Calculations on an O atom (neighbours Zn at 1.93 Å (which has 4 O), Zn at 2.01 Å (5 O), In at 2.11 Å (6 O), Zn at 2.23 Å (4 O); 3.99 Å from the defect) at interstitial H (charge -1; as H on metal; nearest metals Zn at 1.5 Å, Zn at 1.8 Å, Zn at 2.1 Å, Zn at 2.7 Å and Zn at 3.1 Å) in indium zinc oxide (amorphous, 1 In per 3 Zn) with LAK ΔSCF on r²SCAN geometries (remark: not checked against measurements; a learned potential made the glass; usually not the lowest form at this charge; without the cell's charged background, about 0.2 eV higher per unit of positive charge) yield a core-level O 1s binding-energy shift (relative to its element's mean in the defect-free film) of -0.26 eV.

Calculations on substitutional Pt on the Ge site in quartz-type germania with HSE06 yield a distance from the Pt atom to its nearest neighbour, O (charge -2) of 2.00 Å and a displacement of the Pt atom from the lattice site (charge -2) of 0.10 Å.

Calculations on a Ga atom (bonded to 4 O; 2.55 Å from the defect) at interstitial H (charge +1; as a hydroxyl; nearest metals Ga at 2.4 Å, In at 2.5 Å, Ga at 2.5 Å, Ga at 2.8 Å and Ga at 3.0 Å) in amorphous In-Ga-Zn-O (In:Ga:Zn = 2:3:1) with r2SCAN (remark: not checked against measurements; a learned potential made the glass; includes a lasting rearrangement of the glass; without the cell's charged background, about 0.2 eV higher per unit of positive charge; with the core hole its sign may differ) yield an initial-state Ga 1s binding-energy shift (relative to its element's mean in the defect-free film) of 0.13 eV and an initial-state Ga 1s binding-energy shift (relative to the same atom without the defect) of 0.06 eV.

Calculations on the aqueous oxidation of the Si-Si bond of SiH(SiH3)2-SiH3 (a cluster model of silicon) by H2O2 with H3O⁺ (3 further explicit waters, etchant at 1 mol/L, its parts already together, one-step oxidation) with ωB97M-V/C-PCM//B3LYP-D4 (remark: this method missed its lab check; another saddle is lower in this method) yield a log10 of the Eyring rate per bond in s⁻¹ (25 °C, 1 mol/L of preassociated etchant) of -13.0.

With r²SCAN on r²SCAN+rVV10 geometries, we obtain for a Ge atom (bonded to 2 Cl, and to 3 Cu of the surface) of intact adsorbed GeCl2 on clean (111) surface of copper (adsorbed at an areal density of 1.14/nm²) (remark: at best metastable, as a reacted form is lower) a Bader charge of Ge (ground state) of 0.73 e, a Bader charge of Ge (with the core hole, counting its charge) of 0.57 e and an adsorbate's gain of Bader electrons with the core hole (which overstates the charge transfer) of 1.04.

With r²SCAN ΔSCF on r²SCAN+rVV10 geometries, we obtain for a C atom (bonded to 3 H and Hf, and to Si of the surface) of intact adsorbed HfCp2Me2 on dried amorphous SiO2, with strained, exposed Si and 1.4 free OH per nm² (coverage 0.69 per nm²) (remark: its lab check passed, but had no case like this; one small patch, and a learned potential made the glass; the surface is metastable, as it has a lower form; partly dissociated, with a bond stretched by over 18%; at best metastable, as a reacted form is lower) a core-level C 1s binding energy (from the vacuum level of the adsorbate-free surface, calibrated to one measured line) of 291.02 eV.

Calculations on a vacuum-separated ZrO2 (-111) slab containing 6 cation layers and constructed from the monoclinic structure (space group P21/c) (with 2 H2O taken up on each face, doped with 1 Al for Zr and 1 interstitial H per 44 Å² cell, dopants in the second cation layer) with r²SCAN+rVV10 (remark: not checked against measurements; sensitive to the arrangement of H; the k-mesh can miss a band edge) yield an ionisation energy (face near the dopants) of 6.52 eV, an ionisation energy (far face) of 6.64 eV, an electron affinity (face near the dopants) of 2.31 eV, an electron affinity (far face) of 2.43 eV and a computed band gap (counting any surface states) of 4.21 eV.

Calculations on monoclinic (P21/c) Hf0.5Zr0.5O2 with Y on 12.5% of the cation sites and Mo on 6.25% of the cation sites (stress-free, one quasi-random Hf13Zr13Y4Mo2O64 cell) with r2SCAN (remark: not checked against measurements) yield a mean optical permittivity of 4.84.

Calculations on the reaction Si-N + HCl → Si-Cl + H-N of one molecule with one Si-N bond in amorphous-phase Hf2Si2O5N2 (single representative site, d(Si–N) = 1.72 Å, attacked Si coordination: 2 O + 2 N, leaving N coordination: 3 Si, ∠Si–N–Si = 109° and 128° to the breaking bond) with transition-state theory on r²SCAN+rVV10 (remark: not checked against measurements; a learned potential made the glass; other bonds change too; the search is unsure in glasses with a metal; the attacked bond doesn't fully break; no tunnelling or back reaction) yield a log10 of the rate per bond in s⁻¹ (in equilibrium with the gas at 1 bar, 400 °C) of -10.5 and a log10 of the rate per bond in s⁻¹ (in equilibrium with the gas at 1 bar, 900 °C) of -3.8.

With HSE06 at r²SCAN's lattice, we obtain for substitutional Al on the Zn site complexed with substitutional In on the Zn site in zinc-blende ZnSe (q = 0, point group Cs) a mean distance from Al to 3 Se neighbours (for the defect's Al, 64-site cell, one k-point) of 2.440 Å.

Calculations on a Zn atom (bonded to 4 O; 3.90 Å from the defect) at an O vacancy (charge 0; the missing O was bonded to 1 In and 2 Zn; nearest metals Zn at 1.6 Å, Zn at 1.6 Å, In at 1.9 Å, Zn at 3.3 Å and Zn at 3.4 Å) in amorphous In-Zn oxide (In:Zn = 1:2) with r2SCAN (remark: not checked against measurements; a learned potential made the glass; with the core hole its sign may differ) yield an initial-state Zn 1s binding-energy shift (relative to its element's mean in the defect-free film) of -0.17 eV and an initial-state Zn 1s binding-energy shift (relative to the same atom without the defect) of -0.04 eV.

With HSE06 on r²SCAN geometries, we obtain for Ge substituting for As at the Ga core of a 30° Shockley partial in gallium(III) arsenide in F-43m, cubic (Burgers vector 1/6⟨112⟩, line along ⟨110⟩, glide plane (111), core structure: glide set, with its core atoms paired along the line, one defect per 16.0 Å of line) (remark: not checked against measurements; includes the potential of a charged line, which depends on the cell) a transition level above the bulk valence band (+1/-1, at the core) of 0.68 eV.

Calculations on the gas-phase protolysis Ti(N(CH3)2)4 + (CH3)2NNH2 → Ti(CH3N(CH3)NH)(N(CH3)2)3 + HN(CH3)2 with ωB97X-D3(BJ) yield a reaction entropy at 298 K and 1 bar of -13.0 J/(mol K) and a zero-point contribution to the reaction enthalpy of 1.2 kJ/mol.

Calculations on SF6(ads) on surface-fluorinated wurtzite-structure ZnO(10-10) with 11.9 F per 100 Å² (intact molecule, surface coverage 0.75 nm^-2) with RPBE-D3//r²SCAN+rVV10 (remark: not checked against measurements; the surface is metastable, as it has a lower form) yield an adsorption energy (negative if bound) of -0.17 eV.

With RPBE//rev-vdW-DF2, we obtain for Al(CH3)3 adsorbed on Mo(321) precovered with 3.6 N(CH3)2 per nm² (1.11 nm² cell) (remark: the same calculation in rev-vdW-DF2 missed its lab check on clean surfaces; the layer rearranges into a higher form than its reference, and a lower one may exist; an adsorbed state may be short-lived; it may split as it lands) an adsorption energy (negative if bound) of 1.77 eV and a change in adsorption energy from the clean surface (positive if weaker) of 3.06 eV.

With r2SCAN, we obtain for an O atom (bonded to 1 In, 1 Ga and 2 Zn; 3.13 Å from the defect) at an O vacancy (charge 0; the missing O was bonded to 1 Ga and 3 Zn; nearest metals Zn at 1.2 Å, Ga at 1.9 Å, Zn at 2.3 Å, Zn at 2.6 Å and Zn at 3.6 Å) in amorphous In-Ga-Zn oxide (In:Ga:Zn = 2:1:2) (remark: such values missed their lab check; a learned potential made the glass) a quadrupole coupling C_Q of ¹⁷O of -2.65 MHz and a field-gradient asymmetry η of 0.85.

Calculations on the recoil ejection of Cl from the surface of aminated monoclinic HfO2(001), with 3.8 bridging NH2 and 3.8 bridging OH per nm², then modified (added HCl: 1.9 per nm²) (Cl atom 0.96 Å below the topmost atom, with 2 Cl-Hf bonds to the surface, 6.975 eV recoil along the outward surface normal, 1.06 nm² cell, 0 K, single trajectory) with r²SCAN molecular dynamics yield a rise of the Cl (at 8.68 fs) of 0.53 Å, a rise of the Cl (at 17.68 fs) of 1.05 Å, a rise of the Cl (at 26.68 fs) of 1.55 Å, a rise of the Cl (at 35.68 fs) of 2.03 Å, a rise of the Cl (at 46.18 fs) of 2.57 Å and a rise of the Cl (at 55.18 fs) of 3.01 Å.

Calculations on the reaction SiH3CH3* → CH3* + SiH3* on Ni/Si-terminated NiSi(111) precovered with 1.9 (Cp) per nm² (1.54 nm² cell) with harmonic transition-state theory on r²SCAN+rVV10//rev-vdW-DF2 (remark: the same calculation in rev-vdW-DF2 missed its lab check on clean surfaces' barriers; only an estimate, as no saddle converged) yield a log10 of the backward rate constant in s⁻¹ (300 °C, per site at unit coverages) of -7.7 and a log10 of the reaction probability per collision from the gas (300 °C, if the layer doesn't block it) of -8.2.

Calculations on an O atom (bonded to 1 Ga and 2 Zn at 1.81 to 1.94 Å) in amorphous In-Ga-Zn-O (In:Ga:Zn = 1:4:1) (pristine structure from quench run 6) with r²SCAN with semicore states (remark: such values missed their lab check; a learned potential made the glass) yield a quadrupole coupling C_Q of ¹⁷O of 4.31 MHz.

Calculations on an O atom (bonded to 3 Ga; 3.53 Å from the defect) at an O vacancy with one H 4.0 Å away (charge +1; as H on metal; the missing O was bonded to 3 Ga; the metals nearest to the vacant site are Ga at 1.7 Å, Ga at 2.1 Å, Ga at 2.4 Å, Ga at 3.0 Å and Ga at 3.4 Å) in gallium zinc oxide (amorphous, 5 Ga per 1 Zn) with r2SCAN (remark: not checked against measurements; a learned potential made the glass; includes a lasting rearrangement of the glass; without the cell's charged background, about 0.2 eV higher per unit of positive charge; with the core hole its sign may differ) yield an initial-state O 1s binding-energy shift (relative to its element's mean in the defect-free film) of 0.88 eV and an initial-state O 1s binding-energy shift (relative to the same atom without the defect) of 0.77 eV.

Calculations on mode I cleavage on (10-10) in hafnium diselenide in P-3m1, trigonal (1T polytype, cleaved between atomic planes 1.08 Å apart, Se-terminated on both sides) with r²SCAN+rVV10 yield a rigid separation energy (at a rigid opening of 1.05 Å) of 1.161 J/m², a rigid separation energy (at a rigid opening of 1.4 Å) of 1.460 J/m², a rigid separation energy (at a rigid opening of 1.9 Å) of 1.712 J/m², a rigid separation energy (at a rigid opening of 2.6 Å) of 1.884 J/m², a rigid separation energy (at a rigid opening of 3.6 Å) of 1.988 J/m² and a rigid separation energy (rigidly separated, far apart) of 2.072 J/m².

Calculations on the reaction SiH3Cl* → SiH2Cl* + H* on Si-terminated C54-TiSi2(111) precovered with 3.9 (Cp) per nm² (lateral cell area: 1.82 nm²) with optB88-vdW//rev-vdW-DF2 (remark: the same calculation in rev-vdW-DF2 missed its lab check on clean surfaces' barriers; the layer has a lower arrangement that the search missed; the barrier may be too high, as the path starts above the reactants' lowest state; the path may rise further; only an estimate, as no saddle converged) yield an activation barrier from the adsorbed reactant of 1.07 eV and an energy of the transition state relative to the gas-phase reactant of 0.56 eV.

With DD-PBE0 on HSE06 geometries, we obtain for substitutional Tc on the Ga site in β-gallium(III) oxide (charge +2, spin 1, on the Ga site with 6 O at a mean 2.00 Å, about C1 symmetry, nucleus: Ga with 6 O at 1.91 to 2.16 Å, 3.14 Å from the atom with the most spin) a quadrupole coupling eQVzz/h of ⁶⁹Ga of 14.1 MHz and a net spin on the atom (in its Voronoi cell) of 0.008 electrons.

Calculations on an O atom (bonded to 1 In and 2 Ga; to 2 In and 2 Ga without the defect; 2.91 Å from the defect) at an O vacancy holding one H (charge -1; as H on metal; the missing O was bonded to 2 In and 1 Ga; nearest metals Ga at 1.6 Å, In at 2.4 Å, In at 2.5 Å, Ga at 3.2 Å and Ga at 3.4 Å) in indium gallium oxide (amorphous, 1 In per 2 Ga) with LAK on r²SCAN geometries (remark: such values missed their lab check; a learned potential made the glass; metals trap two of the electrons, and in HSE06 such forms are almost never as stable as charge +1; includes a lasting rearrangement of the glass) yield a quadrupole coupling C_Q of ¹⁷O of 6.04 MHz.